First-principles data

## half-Heusler CePdBi
r2SCAN+rVV10 results
average QTAIM charge of Ce: 1.50 e
average QTAIM charge of Pd: -0.88 e
average QTAIM charge of Bi: -0.63 e

## Cs4KH3F2 (Immm)
r2SCAN+rVV10 results
average QTAIM charge of Cs: 0.79 e
average QTAIM charge of K: 0.86 e
average QTAIM charge of H: -0.75 e
average QTAIM charge of F: -0.89 e

## monoclinic Er3ONS2 (#12)
DFT-r2SCAN results
average QTAIM charge of Er: 2.01 e
average QTAIM charge of O: -1.41 e
average QTAIM charge of N: -1.81 e
average QTAIM charge of S: -1.40 e

## NP-LaPtSn
DFT-r2SCAN results
average QTAIM charge of La: 1.55 e
average QTAIM charge of Pt: -1.55 e
average QTAIM charge of Sn: 0.00 e

## hexagonal PdAg2F (#187)
DFT-r2SCAN results
average QTAIM charge of Pd: -0.08 e
average QTAIM charge of Ag: 0.40 e
average QTAIM charge of F: -0.73 e

## Dy5Ni2Sb (I4/mcm)
DFT-r2SCAN results
average QTAIM charge of Dy: 1.16 e
average QTAIM charge of Ni: -1.88 e
average QTAIM charge of Sb: -2.03 e

## trigonal Ba3CaIr2O9 (#164)
DFT-r2SCAN results
average QTAIM charge of Ba: 1.59 e
average QTAIM charge of Ca: 1.56 e
average QTAIM charge of Ir: 2.01 e
average QTAIM charge of O: -1.15 e

## tetragonal SrCoAl6 (#123)
DFT-r2SCAN results
average QTAIM charge of Sr: 1.26 e
average QTAIM charge of Co: -3.34 e
average QTAIM charge of Al: 0.35 e

## tetragonal Mg5CuAu4 (#123)
DFT-r2SCAN results
average QTAIM charge of Mg: 1.61 e
average QTAIM charge of Cu: -1.41 e
average QTAIM charge of Au: -1.66 e

## rhombohedral Cu4GaTe5 (#160)
r2SCAN+rVV10 results
average QTAIM charge of Cu: 0.20 e
average QTAIM charge of Ga: 0.63 e
average QTAIM charge of Te: -0.29 e

## cubic Cu2In (#227)
DFT-r2SCAN results
average QTAIM charge of Cu: -0.21 e
average QTAIM charge of In: 0.41 e

## trigonal RbFeMo2O8 (#147)
r2SCAN+U results
average QTAIM charge of Rb: 0.90 e
average QTAIM charge of Fe: 2.06 e
average QTAIM charge of Mo: 2.77 e
average QTAIM charge of O: -1.06 e